Computed values

According to r²SCAN, the Cr<sub>Fe</sub> defect in cubic ZrFeZn<sub>4</sub> (F-43m) (1 in 4) (remark: doubtful: the moment doesn't fit the electron count, so bands are partly filled on this k-mesh) has a net spin magnetisation per cell of 4.784 μB and a maximum spin magnetic moment on a single atom of 3.162 μB.

According to HISS, the neutral V<sub>Al</sub> defect (site 4 of 5) in monoclinic InAl<sub>5</sub>As<sub>5</sub>Sb (Cm) (36-atom cell) (remark: doubtful) has a net spin magnetisation per cell of 1 μB and a maximum spin magnetic moment on a single atom of 0.203 μB.

According to r2SCAN+rVV10, the Hg<sub>Ag</sub> defect in monoclinic AgNCO (P2<sub>1</sub>/m) (1 in 8) has a net spin magnetisation per cell of 1 μB and a maximum spin magnetic moment on a single atom of 0.278 μB.

At the r2SCAN+rVV10 level, Cd replacing Cr in Na₂ScCrSe₄ (P2/m) (substitution level 1/4) (remark: doubtful: the moment doesn't fit the electron count, so bands are partly filled on this k-mesh) shows a net spin magnetisation per cell of 8.444 μB and a maximum spin magnetic moment on a single atom of 3.080 μB.